First-principles data

Calculations on rhombohedral Sb2Te3 (R-3m) (tetradymite structure, in tension along [2-1-10], other stresses relaxed) with r2SCAN+rVV10 (remark: past the first instability in r2SCAN+rVV10) yield a Sb-Te bond length (most elongated bond of this type) under a tensile strain of 27.5% of 3.369 angstrom.